InBa3O4F [P-43m, No. 215] by r²SCAN → V/N 20.4 Å³/atom
CoCs3F6 [Fm-3m, No. 225] by HSE → calculated band gap 5.49 eV
Si [I41/a] by HSE → calculated direct band gap 1.48 eV [expt.: Si (Fd-3m): smallest direct gap = 3.45 eV (low temperature)]
Hf3Os2Ir [P-3m1] by r²SCAN → V/N 17.2 Å³/atom
CdCa2AsP [Cmc2_1, No. 36], gap: HSE06, wavelength: 589, thickness: 500 by r²SCAN → calculated Kane energy at the minimum direct band gap 0.83 eV
Au3CsO2 [P-3m1, No. 164] by r²SCAN → mass density 8.00 g/cc, ΔE vs. competing phases 139 meV atom⁻¹, cohesive energy (E_coh) 3.23 eV/atom
Rh2NiS4 [Fd-3m, No. 227] by r²SCAN → E_f -0.59 eV/atom
Li2KF3 [Cmc2_1, No. 36] by evGW0 from r2SCAN → evGW0 direct band gap 12.49 eV